Calculated properties

RPBE on r2SCAN+rVV10 geometries predicts that one Ru atom on a substrate-free 1T-PtSe2 single layer with an isolated Se vacancy in the upper atomic plane of Se (remark: not checked against measurements; the top is a crossing of two electronic states) has an E_a for penetration of the sheet from above, from the landing site of 2.23 eV.

HSE06+rVV10 on r2SCAN+rVV10 geometries gives single Pb atom on free-standing graphene with a C monovacancy (remark: not checked against measurements) a trans-sheet penetration energy barrier measured from the as-landed position of 5.53 eV.

RPBE on r2SCAN+rVV10 geometries gives an Bi adatom on free-standing bicrystalline graphene with a pentagon-heptagon tilt boundary, θ = 21.8° (remark: not checked against measurements; assumes that the spin changes freely) a trans-sheet penetration energy barrier measured from the as-landed position of 9.66 eV.

HSE06+rVV10 on r2SCAN+rVV10 geometries predicts that Mg adatom on substrate-free graphene with a V_2 (divacancy) defect (remark: not checked against measurements; a trap on the path costs more to leave; leaving the opening costs more) has a trans-sheet penetration energy barrier measured from the as-landed position of 0.29 eV.

r2SCAN+rVV10 gives one In atom on free-standing monolayer 1T-PtS2 with one S vacancy in the upper face (remark: not checked against measurements) an E_a for penetration of the sheet from above, from the landing site of 2.19 eV and a penetration barrier from below, relative to the landing site of 1.81 eV.

r2SCAN+rVV10 predicts that one W atom on free-standing monolayer 1H-MoS2 with two S vacancies, one in each face and as close as they can be (remark: not checked against measurements; leaving the opening costs more) has a trans-sheet penetration energy barrier measured from the as-landed position of 2.85 eV.

rev-vdW-DF2 on r2SCAN+rVV10 geometries predicts that single Mn atom on freestanding pristine monolayer 1T-HfS2 (remark: not checked against measurements) has a trans-sheet penetration energy barrier measured from the as-landed position of 2.70 eV.

RPBE on r2SCAN+rVV10 geometries predicts that one In atom on free-standing pristine monolayer 1T-SnS2 (remark: not checked against measurements; may not be converged) has a trans-sheet penetration energy barrier measured from the as-landed position of 3.19 eV and an energy barrier for passing through the monolayer from its lowest-energy site of 3.15 eV.

HSE06+rVV10 on r2SCAN+rVV10 geometries predicts that single Au atom on defective monolayer h-BN (divacancy, free-standing) (remark: not checked against measurements; leaving the opening costs more) has a trans-sheet penetration energy barrier measured from the as-landed position of 0.10 eV.

rev-vdW-DF2 on r2SCAN+rVV10 geometries predicts that one Mo atom on free-standing monolayer 1H-MoS2 with two S vacancies, one in each face and as close as they can be (remark: not checked against measurements; assumes that the spin changes freely) has a trans-sheet penetration energy barrier measured from the as-landed position of 2.47 eV.

RPBE on r2SCAN+rVV10 geometries gives single Sr atom on free-standing graphene with a C monovacancy (remark: not checked against measurements) a trans-sheet penetration energy barrier measured from the as-landed position of 7.00 eV.

r2SCAN+rVV10 predicts that one Li atom on free-standing monolayer 1H-WSe2 with two neighbouring Se vacancies in the upper face (remark: not checked against measurements) has an E_a for penetration of the sheet from above, from the landing site of 3.95 eV and a penetration barrier from below, relative to the landing site of 3.58 eV.